Calculated properties

We ran DFT-r2SCAN on an O atom (bonded to 1 In and 2 Ga at 1.80 to 2.25 Å) in InGaZnO4 (amorphous, low density, 5.53 g/cm³) (melt-quench model no. 1, without defects) (remark: such values missed their lab check; a learned potential made the glass) and found that its quadrupole coupling C_Q of ¹⁷O is 4.78 MHz and its field-gradient asymmetry η is 0.85.